DFT results

CsKCuPO4 in P2_1/c
functional: r²SCAN
net magnetization: 0.00 μ_B/atom

lithium iridate in C2/m
functional: r²SCAN
heat of formation: -1.54 eV/atom

Ta3WSi2 in Fmm2
functional: r²SCAN
average volume per atom: 15.6 A^3/atom

Al2GeS4(0001) surface in P31m
functional: HSE06, as a correction to r²SCAN+rVV10
remark: from the mean of two unlike faces
IP (HSE06, most stable facet): 5.02 eV
depth of the HSE06 conduction band minimum below the vacuum level: 3.19 eV

rhombohedral caesium germanium chloride
functional: HSE06
calculated energy gap: 2.43 eV

LaCo2B2 in I4/mmm
functional: r²SCAN+rVV10
shear modulus μ: 90 GPa
Young's modulus: 224 GPa

Al2Ge2TeO10(100) surface in P4_2/mnm
functional: r²SCAN+rVV10
E_vac − E_VBM (semilocal DFT): 8.72 eV
electron affinity (semilocal DFT): 6.17 eV

NaSr2La5Zn16Al8 in P4/mmm
functional: r²SCAN+rVV10
volumetric mass density: 5.31 g/cc
E_hull (compound itself excluded from the hull): 21 meV per atom
atomization energy per atom: 2.99 eV/atom
D(E_F): 0.43 per eV per atom

(CO2)(SO2F2) in Cmm2, (110) facet
functional: r²SCAN+rVV10
E_surf: 0.12 J m⁻²

TaNbAl2 in I4/mmm
functional: r²SCAN
volumetric mass density: 8.19 g/cc
E_hull (compound itself excluded from the hull): 75 meV per atom
atomization energy per atom: 5.70 eV/atom
D(E_F): 0.39 per eV per atom

CsVN2 in Fd-3m, (111) surface
functional: r²SCAN
remark: may be polar
E_surf: 1.14 J m⁻²

Pb3SnO5 in Pmc2_1
functional: r²SCAN
shear modulus μ: 26 GPa
Young's modulus: 61 GPa

PaOI3(20-1) surface in C2/m
functional: r²SCAN+rVV10
E_vac − E_VBM: 6.37 eV

Cu2(HCO3)(NO3)3 in P-1
functional: r²SCAN+U+rVV10
remark: the magnetic order is undecided
maximum atomic magnetic moment μ_max: 0.74 μ_B
μ_0M_s: 0.00 T
magnetic energy difference ΔE = E_other − E_FM (lowest-energy other order): -0.8 meV per magnetic atom

MgCuSn2SiAs5 in P1, point defect V_Cu^{0}
functional: r²SCAN
change in net magnetic moment per vacancy: 0.00 μ_B

Nb2Pd2Be15 in R-3m
functional: r²SCAN+rVV10
net magnetization: 0.00 μ_B/atom

GdMgZn2N16H32Cl8 in P2/m
functional: r²SCAN+rVV10
heat of formation: -0.55 eV/atom

CaIrSi(110) surface in P2_13
functional: r²SCAN
WF: 2.75 eV

NaLiS(011) surface in Pnma
functional: r²SCAN
E_surf: 0.56 J m⁻²

GaZr4Sn3Te2Se2 in P2_1/m
functional: r²SCAN
heat of formation: -0.92 eV/atom

Ta6WFe6(11-20) surface in R-3m
functional: r²SCAN
WF: 4.31 eV

lanthanum hexaboride in Pm-3m
functional: r²SCAN
volumetric mass density: 4.72 g/cc
E_hull (compound itself excluded from the hull): -183 meV per atom
atomization energy per atom: 6.50 eV/atom
D(E_F): 0.11 per eV per atom
measured: density = 4.72 g/cm³ (cubic, CsCl type), cohesive energy = 6.249 eV per atom (atomisation enthalpy at 298 K, laser-induced fluorescence)

La16OTe31 in Cm
functional: r²SCAN
bulk elastic modulus: 47 GPa

LiAgCdSiO4 in I-4
functional: r²SCAN+rVV10
bulk elastic modulus: 95 GPa

Sc5N7 in P4/mmm
functional: r²SCAN
volumetric mass density: 3.60 g/cc
E_hull (compound itself excluded from the hull): 110 meV per atom
atomization energy per atom: 6.18 eV/atom
D(E_F): 0.02 per eV per atom

Zn2SiO4 in R-3, (11-20) surface
functional: r²SCAN
E_surf: 1.13 J m⁻²

ScMoGe in Pnma, (101) surface
functional: r²SCAN
WF: 3.63 eV

Ba2Ta7O9S in P4/nmm
functional: r²SCAN
average volume per atom: 14.5 A^3/atom

CuTaS2 in P-3m1
functional: r²SCAN
volumetric mass density: 7.56 g/cc
E_hull (compound itself excluded from the hull): 193 meV per atom
atomization energy per atom: 5.21 eV/atom
D(E_F): 0.36 per eV per atom

Li2MgHfZrN4 in P2_1/m
functional: r²SCAN
average volume per atom: 10.6 A^3/atom

LuHf2O4N in Cmcm
functional: HSE06
heat of formation: -3.23 eV/atom

BaCaTi2O6 in R3
functional: HSE06
net magnetization: 0.00 μ_B/atom